Simulation summary

With HSE06, we obtain for monoclinic La2Ti2SiO9 (C2/m, monoclinic) (remark: doubtful: it includes the strain energy of another functional's geometry) a formation enthalpy of -3.4 eV per atom. With r2SCAN, we obtain for Y5Ga2Ge2 (Cm) a formation enthalpy of -0.8 eV per atom. Calculations on MnNb2Ge (Ama2) with PBEsol yield a formation enthalpy of -0.3 eV per atom. With OFR2, we obtain for tetragonal Sc5Ru4Au (P4/mmm, tetragonal) (remark: doubtful: it includes the strain energy of another functional's geometry) a formation enthalpy of -0.6 eV per atom. With PET-MAD-S 1.6 (machine-learned potential), we obtain for orthorhombic Al5NP4 (Imm2, orthorhombic) a formation enthalpy of -0.8 eV per atom. With PET-OMAD-S (machine-learned potential), we obtain for monoclinic PtAg5 (C2/m, monoclinic) a formation enthalpy of 0.0 eV per atom. With vdW-DF, we obtain for tetragonal Ti3FeIr2 (P4/mmm, tetragonal) (remark: doubtful: it includes the strain energy of another functional's geometry) a formation enthalpy of -0.7 eV per atom. With SG4, we obtain for monoclinic Sc4SbS4 (C2/m, monoclinic) (remark: doubtful: it includes the strain energy of another functional's geometry) a formation enthalpy of -1.7 eV per atom. Calculations on tetragonal Ca2MgZnN (P4/mmm, tetragonal) with PBEsol yield a formation enthalpy of -0.5 eV per atom. Calculations on tetragonal La2SbO2 (I4/mmm, tetragonal) with SevenNet-l3i5 (machine-learned potential) yield a formation enthalpy of -2.7 eV per atom. With PBEsol, we obtain for monoclinic Pt2CoNiAl6 (Pm, monoclinic) a formation enthalpy of -0.8 eV per atom. Calculations on tetragonal BaTaNb3O6 (I4/mmm, tetragonal) with TM (remark: doubtful: it includes the strain energy of another functional's geometry) yield a formation enthalpy of -2.6 eV per atom.